DFT results

* cubic MnZrF6 [Fm-3m]: PET-OMat-S (machine-learned potential) volume 18 Å³/atom
* BaMgAsH [P4/nmm]: PET-MAD-S 1.6 (machine-learned potential) shear modulus (Hill average) 28.47 GPa, Young's modulus (Hill average) 68.42 GPa, elastic constant C11 95.41 GPa, elastic constant C12 8.14 GPa, elastic constant C13 22.76 GPa, elastic constant C33 52.63 GPa
* MgLa2TlN [P4/mmm]: DFT (PBEsol) lowest optical phonon at the zone centre (negative if imaginary) 53.50 cm⁻¹
* Nb-Mn-Ru-Ir compound NbMnRuIr [F-43m], under biaxial strain of -0.5% in the (111) plane: DFT (PBEsol) net magnetic moment 1.2 μB/atom
* Sn5Si [P-62m]: r2SCAN meta-GGA (remark: doubtful) density of states within about 0.2 eV of the Fermi level 0.465 states/eV per atom, Drude plasma energy (mean over directions) 10.12 eV, Drude plasma energy (along c) 10.07 eV
* RhPTe [P213]: r2SCAN meta-GGA formation energy -0.6 eV/atom
* ordered Ti0.5Hf0.5O2 [I41/a], at the lattice parameters of TiGeO4: r2SCAN meta-GGA (remark: without LO-TO splitting) highest zone-center phonon frequency 878 cm-1
* rubidium sodium tantalum oxide Rb2NaTa3O9 [P-3m1], at the lattice parameters of K2NaTa3O9: r2SCAN-L calculated smallest direct gap 2.561 eV
* Zr-Sn compound Zr3Sn [Pm-3m]: PBEsol+SOC (remark: without LO-TO splitting) highest zone-center phonon frequency 187 cm-1
* ordered Ga0.25In0.5Al0.25N [I-4]: AM05 (remark: doubtful: it includes the strain energy of another functional's geometry) formation energy -0.5 eV/atom
* ordered Cd0.2Zn0.8Se [R3m], under biaxial strain of -1.5% in the (0001) plane: Stillinger-Weber (force field) lowest optical phonon at the zone centre (negative if imaginary) 40.70 cm⁻¹
* GaBAs2 [R3m]: SOGGA11-X calculated band gap 2.8 eV